Calculated properties

formula; system; method; remark; reaction energy (each species adsorbed separately) [eV]
dissociation of adsorbed AlF3 into adsorbed AlF2 and an adsorbed F atom on Al-terminated γ-TiAl(110); -; rev-vdW-DF2; this method puts whole depositions too far uphill; 0.50
reaction acac* → CH3C(O)CC(CH3)O* + H* on Ru/Si-terminated CsCl-type RuSi(110); acac: acetylacetonate; rev-vdW-DF2; not checked against measurements; -0.08